Computed values

rev-vdW-DF2//r²SCAN+rVV10 gives the reaction RuCpEt(CO)2 → Ru(C5H5)Et(CO)* + CO* (RuCpEt(CO)2 = dicarbonyl(cyclopentadienyl)(ethyl)ruthenium) at a full inhibitor layer of bis(dimethylamino)dimethylsilane (bound by SiMe2(NMe2)2 → SiC6H17N2* + ½ H2; 1.9 per nm²), less one molecule per cell, on bare Ru(0001) slab (A = 1.57 nm² per cell) (remark: not checked against measurements; an unconfirmed saddle) a transition-state level, with the zero of energy at the separated reactants of -1.99 eV, a barrier height measured from the adsorbed state of 0.03 eV and an increase in TS energy caused by the inhibitor, relative to the uninhibited surface, each at its best site of 0.66 eV.
r²SCAN+rVV10//rev-vdW-DF2 gives the reaction Ta((CH3)3CNH)N* → TaN* + (CH3)3CNH* on N-terminated ε-TaN(10-11) (remark: the same calculation in rev-vdW-DF2 missed its lab check; an earlier saddle may be higher) an ETS − EIS, with the adsorbed reactant as initial state of 0.77 eV.
DFT-r2SCAN gives oxygen vacancy in amorphous In–Zn–O (In:Zn = 1:1) (162-atom model no. 3) (remark: a learned potential made the glass; not checked against measurements) a percolation barrier for migration, referenced to the deepest site, charge +2 of 0.79 eV.
PBEsol + Boltzmann transport with a constant mean free path gives cubic BaCd (space group Pm-3m, no. 221) (at the r2SCAN equilibrium geometry) (remark: the same calculation in r2SCAN missed its lab check) an ordinary Hall coefficient for ωcτ ≪ 1 at 295 K (RH < 0 for electrons) of 2.17 ×10⁻¹⁰ m³/C.
r²SCAN on r²SCAN+rVV10 geometries gives an isolated slab with 7 metal-atom layers built from bulk P42/nmc HfO2 in the (110) orientation (Miller indices referred to a 3.6 × 3.6 × 5.2 Å cell, clean surface, symmetry-constrained) (remark: not checked against measurements) an E_rel of the parent crystal (reference: bulk monoclinic P21/c) of 147.5 meV per cation.
HSE06 on r²SCAN geometries predicts that an O atom (bonded to 1 In and 2 Ga; 3.21 Å from the defect) at interstitial H (charge -1; as H on metal; nearest metals Zn at 1.7 Å, Zn at 1.8 Å, Zn at 2.9 Å, In at 3.0 Å and Ga at 3.6 Å) in InGaZnO4 in a low-density amorphous state at 5.24 g/cm³ (remark: such values missed their lab check; a learned potential made the glass; usually not the lowest form at this charge; includes a lasting rearrangement of the glass) has a C_Q(¹⁷O) of 6.50 MHz.
r²SCAN+rVV10//rev-vdW-DF2 gives F transfer from Al(N(CH3)2)3F* to the Al/Ir-terminated IrAl(110) surface to give Al(N(CH3)2)3* and F* (remark: this method puts whole depositions too far uphill) a reaction energy E_rxn, non-interacting separate adsorbates of 0.69 eV.
ωB97M-V/C-PCM//B3LYP-D4 predicts that HF-induced Zr–N bond rupture in the oxidized zirconium nitride surface model Zr(OH)3-NHZr(OH)3 under aqueous conditions (3 additional explicit water molecules, 1 M etchant, pathway in which the metal first binds the incoming group) (remark: this method missed its lab check; the change with temperature is unreliable; rough, as its top isn't a saddle; the metal has fewer neighbors than in many solids, so may react far more easily than its film; the metal may hold too few waters; ωB97M-V's barriers on metals are below measured ones; forms with a further bridge, which can be much lower, were left out) has a log10 of the reaction rate per bond in 1/s from the Eyring equation at 80 °C with 1 M etchant of 4.1.
DFT-PBEsol predicts that the asymmetric 40.5° grain boundary (5 -14 3)/(-5 -13 6) (Σ23) in CsCl-type RuAl (remark: not checked against measurements) has a grain-boundary energy γGB of 1.68 J m⁻².
rev-vdW-DF2 gives ZrP2 (space group Pnma) a maximum phonon frequency without LO-TO splitting of 393 cm-1, an E_ZPE of 0.045 eV/atom and a vibrational contribution to the molar entropy at 298 K, per mole of formula units of 72.0 J/(mol K).
TASK gives a vacant O site near the interface of the HfO2/SiO2 stack on the (110) face of Si (Hf-coordinated site (CN = 3) in a-HfO2, d = 3.5 Å from interface 2, the first SiO2/HfO2 junction) (remark: one site in one model; one charge is only metastable; the defect moves or rebonds away from this site; a nearby site is lower; a lower state of another sort isn't counted; the same calculation in HSE06 missed its lab check) an E(+1/0) − EV, with EV of Si of 2.10 eV.
r²SCAN+rVV10 with HSE06 band edges gives Hf incorporated on the Zn sublattice (Hf(Zn)) in sphalerite ZnTe (under the most favourable growth conditions for the dopant, Δμ_Hf = -0.92 eV and Δμ_Zn = -0.06 eV relative to the elemental phases) (remark: not checked against measurements) a defect formation energy of the +2 charge state for EF at the valence band edge of 0.18 eV, a defect formation energy of the +1 charge state for EF at the valence band edge of 1.18 eV, a defect formation energy of the 0 charge state for EF at the valence band edge of 2.77 eV, a defect formation energy of the -1 charge state for EF at the valence band edge of 4.85 eV, a defect formation energy of the -2 charge state for EF at the valence band edge of 7.02 eV and a midgap formation energy of 2.34 eV.
DFT-HSE06 predicts that the fluorine-on-oxygen substitutional defect in amorphous indium-gallium-zinc oxide (In:Ga:Zn molar ratio of 2:3:1) (O site, pre-defect nearest-neighbor distances 1.88 Å (Ga), 2.02 Å (Ga), 2.12 Å (Zn), 2.22 Å (In)) (remark: a learned potential made the glass; not checked against measurements; one site in one model) has a reaction energy for filling the oxygen vacancy with ½F2 (charge state 0 → +1, Fermi level at the CBM, negative if favorable) of -4.60 eV and a reaction energy for filling the oxygen vacancy with ½F2 (charge state +2 → +1, Fermi level at the CBM, negative if favorable) of -4.14 eV.
r²SCAN + T-matrix and Boltzmann transport gives As incorporated on the In sublattice (As(In)) in zinc-blende InP (q = +2, defect density 1×10²⁰ cm⁻³, without phonon-carrier scattering) (remark: this method missed its lab check on dopants that give free carriers; the defect's scattering is probably a little low) a lattice thermal conductivity at room temperature with defect scattering from force-constant changes only of 35.3 W/m-K.
ωB97M-V/SMD//B3LYP-D4 with no outer waters and a literature proton hydration energy predicts that the acid dissociation [SbCl2(OH)(H2O)] ⇌ [SbCl2(OH)2]⁻ + H⁺ in water (remark: this method missed its lab check; the method's mean absolute error on like measurements is 4.1 log units) has a pKa (25 °C) of 0.4 and a ΔrG° at 25 °C of 2.3 kJ/mol.
rev-vdW-DF2 on r²SCAN+rVV10 geometries gives one rhodium atom on free-standing monolayer 1H-WS2 with one tungsten vacancy (remark: the same calculation in r2SCAN+rVV10 missed its lab check) an E_bind at the most favourable binding site, free-atom reference, positive when bound of 8.90 eV, a ΔETS for atom permeation, referenced to the gas-phase atom of -5.25 eV, an energy of the most strongly bound site measured from the adatom state on the pristine sheet of -5.91 eV and a relative energy of the pass-through transition state (zero: adatom on pristine sheet) of -2.26 eV.
DFT-r2SCAN gives an O atom (bonded to 4 In; 3.75 Å from the defect) at an O vacancy (charge 0; the missing O was bonded to 2 In and 1 Zn; nearest metals Zn at 1.7 Å, In at 1.9 Å, In at 2.1 Å, In at 3.3 Å and Zn at 3.5 Å) in a-InGaZnO (In:Ga:Zn = 2:1:3) (remark: not checked against measurements; a learned potential made the glass; it may ionize in a larger cell; with the core hole its sign may differ) an initial-state contribution to the O 1s binding energy shift from the average over O atoms in the defect-free film of 0.23 eV and an initial-state ΔBE(O 1s) vs. the same atom without the defect of 0.17 eV.
LAK + Landauer transport gives H at the Σ11 STGB (boundary plane (113), tilt axis [1-10]) in fcc Cu (at interstitial sites, 4.72 atoms nm⁻² of solute) (remark: the same calculation in r2SCAN missed its lab check on pure metals' clean boundaries) a solute-induced increase in specific grain boundary resistance of 0.107 fΩ m², an area-normalized resistance of 0.174 fΩ m², an average electron reflection coefficient of 16.5 % and a ballistic Landauer conductance per unit area of 0.9455 ×10¹⁵ S/m².
DFT-r2SCAN predicts that polar orthorhombic (Pca21) Hf0.5Zr0.5O2 with Sb on 6.25% of the cation sites and compensating vacancies on 1.56% of the O sites (stress-free cell, one SQS of composition Hf15Zr15Sb2O63, uniform +P to -P reversal, polar ↔ spacer layers) (remark: not checked against measurements) has an energy of the polarization-reversed state with respect to the starting state, for a fixed dopant arrangement of 21.0 meV per formula unit and a ferroelectric polarization Ps along c, half of the total reversal 2P_s of 44.5 μC cm⁻².
HISS gives a near-interface Ga dangling bond with three N back-bonds at Al2O3/Al0.25Ga0.75N(0001) (0.9 Å into the Al0.25Ga0.75N from interface 1, the Ga face, (0001), of Al0.25Ga0.75N against Al2O3, total charge 0, reaction: Ga• + H2 → Ga-H + H) (remark: one path at one site in one model; the end was held apart, and is no minimum; not checked against measurements) a ΔEFS vs. DB⁰ + H2(g) of 1.42 eV.
DFT-r2SCAN predicts that NiAl (CsCl prototype), Σ5 (210)[001] symmetric tilt grain boundary, interstitial C (energetically preferred interstitial position, 0.73 nm² of boundary area per solute atom) (remark: not checked against measurements) has an interstitial segregation energy with respect to bulk NiAl (negative if segregation is exothermic) of -1.97 eV.
B2GP-PLYP-D3(BJ)//ωB97X-D3(BJ) predicts that MoI2 → MoI + I (gas phase) (remark: not checked against measurements) has a bond dissociation energy at 0 K of 2.67 eV.
PBEsol at r²SCAN's lattice gives Al incorporated on the Si sublattice (Al(Si)) in zircon-type HfSiO4 (Q = -1 e, point symmetry -42m (D2d)) an interatomic distance d_Al–O from the defect Al, averaged over 4 adjacent O atoms of 1.731 angstrom.
DFT-HSE06 gives defect complex of Sn_Zn and H near the interface of amorphous Al2O3 on amorphous InGaZn4O7 (distance from interface 1 into the amorphous InGaZn4O7: 0.3 Å) (remark: one site in one model; its depth differs with its charge; not checked against measurements) a binding energy of H relative to a free H atom (positive if bound), Fermi level at the VBM of amorphous InGaZn4O7 of 4.82 eV and an Eb(H) at EF = midgap of a-InGaZn4O7 (vs. free H atom, Eb > 0 means bound) of 3.58 eV.
ωB97M-V//r²SCAN+rVV10 gives EtSH adsorbed on bare Ge(100), with buckled dimers (p(2×2)) (coverage 0.78 per nm², intact) (remark: the same calculation in r2SCAN+rVV10 missed its lab check) an electronic adsorption energy ΔE_ads, exothermic negative of -1.19 eV.
rev-vdW-DF2//r²SCAN+rVV10 gives the etch step (*Si)GeF3 + F2(g) → *SiF + GeF4(g) (F2 breaking the last Ge-Si back bond) on Si(111) capped by a monolayer of H, one on each topmost Si (surface area of 1.15 nm² per cell) (remark: not checked against measurements) a ΔE_rxn (separated reactants → separated products) of -5.95 eV.
r²SCAN + spin-orbit coupling predicts that LaPd2Sb2 (space group P4/nmm) (r2SCAN structure) has a mean Fermi velocity vF of 6.44 ×10⁵ m/s.
r²SCAN with half a core hole predicts that an O atom (neighbours Ga at 1.85 Å (which has 4 O), Ga at 1.85 Å (4 O), Ga at 2.04 Å (6 O); 2.68 Å from the defect) at an O vacancy (charge +2; the missing O was bonded to 2 In and 1 Ga; nearest metals In at 2.4 Å, Ga at 2.6 Å, Ga at 2.8 Å, In at 3.0 Å and Ga at 3.2 Å) in amorphous In-Ga-Zn oxide (In:Ga:Zn = 1:2:1) (1 eV broadening, energy scale calibrated to ZnO's measured peak) (remark: not checked against measurements; a learned potential made the glass) has an O K-edge absorption cross section at the 1st of 2 peaks of 1.75 Mb and an O K-edge XANES peak height (absolute cross section, 2nd of 2 peaks) of 0.74 Mb.
ωB97M-V//ωB97X-D3(BJ) predicts that electron-attachment-induced SH loss from gas-phase HfH3(SH) giving HfH3⁻ (remark: not checked against measurements; a ground state's spin is unsure) has a thermochemical threshold at 0 K of 3.89 eV.
B2GP-PLYP-D3(BJ)//ωB97X-D3(BJ) predicts that gaseous Co(CO)2(NO) (name: dicarbonyl(nitrosyl)cobalt) (remark: not checked against measurements) has an IP_ad of 7.30 eV, a vertical EA of 1.00 eV, an adiabatic electron affinity of 1.67 eV and a negative-ion vertical detachment energy of 1.83 eV.
r²SCAN+rVV10 on rescaled rev-vdW-DF2 geometries gives one ruthenium atom incorporated on the titanium sublattice of C54-type TiSi2 at 1.0 Å below the silicon-terminated (111) face (axis convention a < b < c) (remark: the same calculation in rev-vdW-DF2 missed its lab check on pure metals; the clean surface is partly reconstructed) a reaction energy ΔE for host + Ru(s) → Ru-substituted host + Ti(s) of -0.12 eV and a segregation energy relative to the equivalent site 4.7 Å below the surface (negative if this site is favored) of -0.83 eV.
DFT (LDA) predicts that polar orthorhombic (Pca21) Hf0.5Zr0.5O2 with Ge on 6.25% of the cation sites ((001) film at -2% biaxial strain, one quasi-random Hf15Zr15Ge2O64 cell, lowest unconstrained path found for polarization reversal in 32 formula units) (remark: not checked against measurements) has an activation barrier for ferroelectric switching of 16.2 meV per formula unit.